rev-vdW-DF2//r2SCAN+rVV10 predicts that AlCl3 adsorbed on Si0.5Ge0.5(100) with OH on the Si and H on the Ge of each dimer, on alternate sides of the row (molecular adsorbate, areal density 0.82 nm⁻²) (remark: not checked against measurements; one random arrangement of the alloy) has an adsorption energy relative to ½ Al2Cl6 of -1.08 eV.
rev-vdW-DF2//r2SCAN+rVV10 gives the reaction InCH3(g) → InCH3* (adsorption of a growth species) on clean GaAs(001) with the c(4×4)β reconstruction (1.28 nm² supercell) (remark: not checked against measurements; a bond of the slab itself opens) an energy of adsorption (negative when energetically favourable) of -1.42 eV.
RPBE-D3//r2SCAN+rVV10 predicts that AlCl3 adsorbed on hydroxylated anatase TiO2(001) with 4.7 × 10¹⁴ terminal OH per cm² (molecular adsorbate, areal density 0.78 nm⁻²) (remark: not checked against measurements; the real surface's reconstruction is left out) has an adsorption energy relative to ½ Al2Cl6 of -1.40 eV.
rev-vdW-DF2 gives P adsorbed on Al/Rh-terminated RhAl(110) (1.3 P atoms per nm², energetically preferred site) (remark: this method missed its lab check on pure metals) an adsorption energy for PH3(g) + * → P* + 3/2 H2(g) (negative if exothermic) of -0.76 eV.
HSE06-D3(BJ) on r2SCAN+rVV10 geometries gives one HF molecule on free-standing graphene with a divacancy (remark: r2SCAN+rVV10 missed its lab check on the few such cases measured; the molecule can also react with the sheet) a ΔE_ads in the physisorption well (negative when bound) of -0.155 eV.
r2SCAN+rVV10 on rescaled rev-vdW-DF2 geometries gives atomic Si on the Al/Sc-terminated Al3Sc(111) surface (1.1 Si atoms/nm², most stable site) (remark: the same calculation in rev-vdW-DF2 missed its lab check on pure metals) an adsorption energy (Si taken from solid Si, negative if exothermic) of -0.41 eV.
rev-vdW-DF2//r2SCAN+rVV10 gives AlCl3/m-HfO2(001) (clean surface) (molecular adsorbate, areal density 0.95 nm⁻²) (remark: not checked against measurements; the surface is metastable, as it has a lower form; at best metastable, as a reacted form is lower in r2SCAN+rVV10) an adsorption energy relative to ½ Al2Cl6 of -2.44 eV.
r2SCAN+rVV10 gives AlCl3 on hydroxylated α-Al2O3(1-102) (4.1 terminal OH, 4.1 bridging OH per nm²) (molecular adsorbate, areal density 0.82 nm⁻²) (remark: not checked against measurements; partly dissociated, with a bond stretched by over 18%; a bond of the surface opens) an adsorption energy relative to ½ Al2Cl6 of -2.75 eV.
RPBE//r2SCAN+rVV10 gives the reaction GaCH3(g) → GaCH3* (adsorption of a growth species) on clean GaN(10-10) (1.32 nm² cell) (remark: not checked against measurements) an energy of adsorption (negative when energetically favourable) of -1.78 eV.
RPBE-D3(0) on r2SCAN+rVV10 geometries predicts that a single HF molecule on a free-standing nanoporous h-BN monolayer (one N and its three nearest neighbours removed, 6 pore-edge atoms substituted by O) (remark: r2SCAN+rVV10 missed its lab check on the few such cases measured) has a ΔE_ads in the physisorption well (negative when bound) of -0.390 eV.
ωB97M-V//r2SCAN+rVV10 predicts that AlMe2Cl adsorbed on bare Si(111), with adatoms and rest atoms (2×2) (molecular adsorbate, areal density 0.65 nm⁻²) (remark: the same calculation in r2SCAN+rVV10 missed its lab check; partly dissociated, with a bond stretched by over 18%; at best metastable, as a reacted form is lower in r2SCAN+rVV10) has an adsorption energy relative to half a free dimethylaluminum chloride molecule, [AlMe2Cl]2 of -0.98 eV.
HSE06-D3//r2SCAN+rVV10 predicts that AlMe2Cl adsorbed on hydroxylated rutile SnO2(110), with 4.7 terminal OH and 4.7 bridging OH per nm² (coverage 0.78 per nm², intact) (remark: not checked against measurements; depends on the slab's thickness; at best metastable, as a reacted form is lower in r2SCAN+rVV10; a bond of the surface opens) has an adsorption energy relative to half a free dimethylaluminum chloride molecule, [AlMe2Cl]2 of -1.26 eV.